amorphous mixed oxide of indium, gallium and zinc in the atomic proportions 4:1:1, O atom (neighbours Ga at 1.89 Å (which has 4 O), Zn at 2.08 Å (4 O), In at 2.14 Å (6 O), In at 2.40 Å (6 O)), quenched sample no. 3, free of defects, convolved with a 1 eV broadening function, energies calibrated on the observed peak of ZnO; LAK with a full core hole on r2SCAN geometries (remark: not checked against measurements; a learned potential made the glass); O K-edge XAS peak cross-section (1st of 2 peaks): 1.48 Mb; cross section at the 2nd of 2 maxima in the O K-edge NEXAFS: 0.50 Mb
loss of one H atom from adsorbed SiH4 to the surface, forming SiH3* and H*, on Si-terminated NbSi2(10-12); r2SCAN+rVV10//rev-vdW-DF2 (remark: not checked against measurements); ΔE_rxn (species adsorbed separately): -0.61 eV
B at the (10-11)[1-210] symmetric tilt grain boundary in hcp Ru, interstitial solute, N/A = 7.6 nm⁻²; PBEsol + Landauer transport (remark: the same calculation in r2SCAN missed its lab check on pure metals' clean boundaries; the solute changed the boundary's structure; may not be converged); additional specific resistance due to the solute: 0.25 fΩ m²; RA: 0.534 fΩ m²; mean electron reflectivity: 46.3 %; Landauer–Büttiker conductance per unit area: 0.8677 ×10¹⁵ S/m²
β-Ga2O3 (space group C2/m), C on O's site, charge -1, at a 3-fold site of O, Cs symmetry; r²SCAN; average distance between the defect C atom and 3 neighboring Ga atoms: 1.879 angstrom; total spin magnetic moment: 1 Bohr magnetons
aqueous cleavage of the Si-Si bond of Si(OH)-Si under the dimer of a nine-atom cage cut from Si(100) and capped with H (a cluster model of silicon) by HF, associative attack at 1 molar etchant, with 3 more water molecules included explicitly; ωB97M-V/C-PCM//B3LYP-D4 (remark: this method missed its lab check); Gibbs energy of activation at 25 °C taken as the largest increase from the reactants or any preceding minimum: 85.7 kJ mol⁻¹; base-10 logarithm of the per-bond Eyring rate in s⁻¹ at 25 °C and an etchant concentration of 1 mol L⁻¹: -2.2
wet-etch step in which aqueous HF2⁻ breaks the Si-O bond of the SiO2 cluster model Si(OH)F2-OSiH3, 3 added explicit waters, c(etchant) = 1 mol/L, associative path instead of the lowest path located; ωB97M-V/SMD//B3LYP-D4 (remark: this method missed its lab check); Gibbs energy of activation at 25 °C taken as the largest increase from the reactants or any preceding minimum: 36.5 kJ mol⁻¹
selenium–barium neutral-atom pair in isolation, energies in the center-of-mass system, collision at zero impact parameter, lowest state found; scalar-relativistic LDA (remark: not checked against measurements); minimum internuclear distance at a collision energy of 1 eV: 1.970 angstrom; minimum internuclear distance at a collision energy of 3 eV: 1.902 angstrom; minimum internuclear distance at a collision energy of 10 eV: 1.742 angstrom; minimum internuclear distance at a collision energy of 30 eV: 1.511 angstrom; minimum internuclear distance at a collision energy of 100 eV: 1.211 angstrom; minimum internuclear distance at a collision energy of 300 eV: 0.933 angstrom
the reaction Al(CH3)3* → Al(CH3)2* + CH3* on Al/Sc-terminated Al3Sc(111) precovered with 10.3 Sc per nm², 1.16 nm² cell; rev-vdW-DF2 (remark: this method missed its lab check on clean surfaces' barriers; the barrier may be too high, as the path starts above the reactants' lowest state); transition-state energy referenced to the vapour-phase reactant: -2.07 eV; coverage-induced shift of the transition-state energy from its clean-surface value, both relative to the gas phase: -1.21 eV